Calculated properties

According to r²SCAN, CuAu-ordered In0.5Ga0.5Sb (P-4m2) (remark: doubtful: it includes the strain energy of another functional's geometry) has an energy relative to the Cm structure of -236.1 meV/atom.
According to TPSS, β-silicon carbide has an energy relative to the Cm structure of -626.3 meV/atom.
At the r²SCAN level, wurtzite Si0.5Ge0.5 (P63mc) (remark: doubtful: it includes the strain energy of another functional's geometry) shows an energy relative to the Cm structure of 23.36 meV/atom.
According to GGA-PBEsol, ordered Ga0.5Al0.5N (P3m1) (remark: doubtful: it includes the strain energy of another functional's geometry) has an energy relative to the Cm structure of 4.89 meV/atom.
According to r²SCAN, zinc metasilicate (Pnma) (remark: doubtful: it includes the strain energy of another functional's geometry) has an energy relative to the Cm structure of -75.61 meV/atom.
At the GGA-PBE level, MgZnO2 (P3m1) shows an energy relative to the Cm structure of -0.42 meV/atom.
According to LDA+U, ordered PbZr0.5Ti0.5O3 (P4mm) (remark: doubtful: it includes the strain energy of another functional's geometry) has an energy relative to the Cm structure of -10.63 meV/atom.
According to r²SCAN, ZnAl (R-3m) (remark: doubtful: it includes the strain energy of another functional's geometry) has an energy relative to the Cm structure of -3.82 meV/atom.